Relaxed structures from a DFT study of a vacancy of Pt beside a vacancy of Se in free-standing monolayer 1T-PtSe2

They can include metastable forms and reference structures, such as a clean host or a free molecule. Learned potentials proposed many of the starting structures, and made any amorphous part.

A slab (Pt24Se49, charge +2), relaxed in rev-vdW-DF2:
73
Lattice="18.5935 0 0 -9.2967 16.1024 0 0 0 19" pbc="T T F"
Se 9.297 13.521 7.877
Se 9.297 7.534 8.34
Se -3.692 10.72 8.349
Se 3.692 10.72 8.348
Se 7.41 10.762 8.281
Se 11.184 10.763 8.282
Se -5.469 14.001 8.262
Se 5.469 14.001 8.261
Se 5.628 1.097 8.37
Se 9.297 1.098 8.353
Se 12.964 1.097 8.369
Se 7.422 4.312 8.375
Se 11.171 4.312 8.375
Se -1.837 7.444 8.392
Se 1.838 7.444 8.392
Se 5.551 7.512 8.374
Se 13.043 7.511 8.374
Se 0 10.696 8.375
Se -1.821 13.947 8.361
Se 1.821 13.947 8.361
Se 3.662 4.221 8.492
Se 14.931 4.22 8.491
Se 0 4.083 8.554
Se 1.629 0.782 8.842
Se 16.964 0.783 8.839
Pt -7.456 12.981 9.465
Pt 7.456 12.981 9.464
Pt 9.297 9.72 9.603
Pt 7.472 -0.001 9.692
Pt 11.121 -0.001 9.692
Pt 5.586 3.227 9.735
Pt 9.297 3.241 9.692
Pt 13.008 3.226 9.734
Pt 0 6.347 9.735
Pt 3.724 6.412 9.719
Pt 14.87 6.411 9.719
Pt 7.438 6.469 9.686
Pt 11.156 6.469 9.686
Pt -1.858 9.616 9.692
Pt 1.858 9.617 9.692
Pt -5.583 9.697 9.66
Pt 5.583 9.697 9.66
Pt 0 12.849 9.704
Pt -3.689 12.876 9.66
Pt 3.689 12.876 9.66
Pt -5.44 16.077 9.703
Pt 5.44 16.077 9.702
Pt 1.868 3.076 9.862
Pt 16.727 3.076 9.861
Se -7.591 15.224 10.66
Se 7.591 15.224 10.658
Se 9.296 11.932 10.838
Se -5.64 11.898 10.927
Se 5.641 11.899 10.927
Se 7.459 2.157 11.022
Se 11.135 2.157 11.022
Se -1.872 5.272 11.046
Se 1.873 5.272 11.045
Se 9.297 5.403 11.012
Se 0 8.525 11.02
Se -3.739 8.57 11.008
Se 3.739 8.571 11.008
Se 7.464 8.648 10.969
Se 11.13 8.647 10.969
Se -1.869 11.766 11.017
Se 1.869 11.766 11.017
Se -3.64 14.993 11.026
Se 0 15.007 11.026
Se 3.64 14.993 11.025
Se 3.791 2.074 11.123
Se 14.802 2.074 11.123
Se 5.607 5.387 11.056
Se 12.986 5.386 11.055
